DFT results

At the DFT-r2SCAN level, rhombohedral Cs3PS3 (R3m, rhombohedral) (remark: doubtful) shows an electron effective mass of 0.69 m_e.

At the DFT-PBEsol level, tetragonal CuAgCdSiTe4 (I-4, tetragonal) (remark: doubtful: the gap is so narrow that the bands may be inverted) shows an electron effective mass of 0.04 m_e.